DFT results

Crystal; Symmetry; System; Theory; Calculated lowest direct bandgap [eV]
(10-11) SrCa8Bi6 surface; R-3; film thickness 14.8 Å; PBEsol+D3(BJ); 0.438
(010) Ag2GeSTe2 surface; Cmc21; film thickness 7.3 Å; hybrid DFT (HSE06); 1.487
(010) Y2ScIn3Se6 surface; C2/m; film thickness 18.0 Å; DFT (PBEsol); 0.455
ScSb3Se4Te2; Pm; sheet, 2 layers; HSE06+D3; 0.632
(010) Sr6SeTe5 surface; C2/m; film thickness 13.9 Å; DFT (r2SCAN); 2.012
(010) MgSn5Te6 surface; C2/m; film thickness 13.2 Å; HISS; 1.089
(100) NaLiTe surface; P4/nmm; film thickness 13.4 Å; sX-LDA; 2.302
(010) SrGaBi surface; Pnma; film thickness 9.7 Å; hybrid DFT (HSE06); 0.283